crystal; space group; case; theory; remark; formation enthalpy [eV]
tetragonal Ti8N5; P-4m2, No. 115; neutral v(Ti) defect (site 3 of 4), 26-atom cell, Ti-rich; DFT (LDA); doubtful: it includes the strain energy of another functional's geometry; 5.2
cubic HfTi3N4; Pm-3m, No. 221; neutral O(i) defect, 32-atom cell, from the pure elements; SevenNet-l3i5 (machine-learned potential); -; 0.0
HfZrCrN3; P3m1; neutral N interstitial, 36-atom cell, from the pure elements; DFT (r2SCAN); doubtful: it includes the strain energy of another functional's geometry; 2.6
Heusler NbRu2Al; -; neutral Ru(Al) defect, 32-atom cell, from the pure elements; DFT (r2SCAN); -; 3.8
hexagonal TaMoN2; P63/mmc, No. 194; neutral v(N) defect, 32-atom cell, from the pure elements; PET-OMat-S (machine-learned potential); -; 3.1
tetragonal AgCuIn4; I422, No. 97; neutral In(Cu) defect, 24-atom cell, from the pure elements; SevenNet-l3i5 (machine-learned potential); -; 0.2
trigonal Ge3Si2C3; P3m1, No. 156; neutral v(C) defect (site 1 of 3), 32-atom cell, from the pure elements; DFT (PBEsol); doubtful: it includes the strain energy of another functional's geometry; 0.3
InGaN2; P3m1; neutral Ga vacancy (site 1 of 3), 36-atom cell, from the pure elements; DFT (PBE); doubtful: it includes the strain energy of another functional's geometry; 7.1
tetragonal Mg4P2Se; P4/mmm, No. 123; neutral v(P) defect, 28-atom cell, from the pure elements; PBE+D3(BJ); doubtful: it includes the strain energy of another functional's geometry; 0.6
Zn2La; Fd-3m; neutral C interstitial, 24-atom cell, Zn-rich; DFT (PBE); doubtful; 1.9
monoclinic Ga2PAs; Pm, No. 6; neutral v(P) defect (site 2 of 3), 24-atom cell, from the pure elements; DFT (r2SCAN); -; 3.6
trigonal GeSi2C2Sn; P3m1, No. 156; neutral v(Sn) defect, 24-atom cell, from the pure elements; DFT (PBEsol); -; 3.7
hexagonal WMoS4; P-6m2, No. 187; neutral v(S) defect (next to 3 Mo), under +2% of biaxial strain in the (0001) plane, 24-atom cell, from the pure elements; PBE+D3(BJ); -; 3.5
beta-GaAlO3; C2/m, No. 12; neutral v(O) defect (next to 2 Al and 1 Ga), 30-atom cell, from the pure elements; PBE+D3(BJ); doubtful: it includes the strain energy of another functional's geometry; 6.0
cubic BaTiO3; -; neutral v(Ba) defect, 35-atom cell, from the pure elements; MACE-MPA-0 (machine-learned potential); -; 7.9
rhombohedral Hf4N3; R3m, No. 160; neutral v(Hf) defect (site 1 of 4), 28-atom cell, Hf-rich; PET-OMat-S (machine-learned potential); -; 3.1
monoclinic Zr6CN5; P2/m, No. 10; neutral v(N) defect (site 3 of 3), 24-atom cell, from the pure elements; DFT (LDA); doubtful: it includes the strain energy of another functional's geometry; 4.5
covellite CuS; P63/mmc; neutral Cu vacancy (3-fold site), 36-atom cell, S-rich; DFT (r2SCAN); doubtful: it includes the strain energy of another functional's geometry; 0.4
orthorhombic HfSnO4; Cmmm, No. 65; neutral v(O) defect (next to 2 Hf and 1 Sn), under -0.75% of biaxial strain in the (001) plane ({001} on the underlying tetragonal axes), 24-atom cell, from the pure elements; DFT (PBEsol); -; 4.8
monoclinic GeSiO4; C2, No. 5; neutral v(O) defect (site 3 of 5), 36-atom cell, from the pure elements; SevenNet-l3i5 (machine-learned potential); -; 3.9
ZrWAl6; C2/m; neutral Zr-on-Al antisite (next to 8 Al, 3 W and 1 Zr), under +1% of biaxial strain in the (001) plane ({101} on the underlying tetragonal axes), 24-atom cell, from the pure elements; DFT (PBE); doubtful: it includes the strain energy of another functional's geometry; 1.5
tetragonal Ga2AlPAs2; I-4m2, No. 119; neutral P(Ga) defect, 30-atom cell, from the pure elements; PET-MAD-S 1.6+D3(BJ) (machine-learned potential); -; 2.5
WMoSe2Te2; P3m1; neutral W vacancy (site 1 of 2), 36-atom cell, from the pure elements; SevenNet-0 (machine-learned potential); doubtful: it includes the strain energy of another functional's geometry; 1.5
monoclinic TaNbP2; Cm, No. 8; neutral v(Ta) defect (site 3 of 3), 36-atom cell, from the pure elements; AM05; doubtful: it includes the strain energy of another functional's geometry; 4.8
HfO2; P42/nmc; neutral Li interstitial, 24-atom cell, O-rich; DFT (PBEsol); -; 2.2
tetragonal Nb2HfO6; P42/mnm, No. 136; neutral v(Nb) defect, 36-atom cell, from the pure elements; DFT (r2SCAN); -; 2.2
trigonal PbSi5C6; P3m1, No. 156; neutral Cu(i) defect, 36-atom cell, from the pure elements; DFT (PBE); doubtful: it includes the strain energy of another functional's geometry; 4.7
trigonal In2Ga3AlP6; P3m1, No. 156; neutral In(P) defect (site 5 of 6), 36-atom cell, from the pure elements; DFT (PBEsol); -; 3.6
NbW2MoSe8; P-6m2; neutral Mo-on-W antisite, 36-atom cell, from the pure elements; r2SCAN+D3(BJ); -; -0.4
FeB-type LaSi; -; neutral v(La) defect, 32-atom cell, Si-rich; SevenNet-0 (machine-learned potential); -; 0.5
tetragonal SnSi2Ge3; I-4m2, No. 119; neutral v(Ge) defect (next to 4 Si), 54-atom cell, from the pure elements; SCAN; doubtful: it includes the strain energy of another functional's geometry; 3.0
Ga5N2P2As; R3m; neutral H interstitial, 40-atom cell, from the pure elements; PET-OMAD-S (machine-learned potential); -; -0.1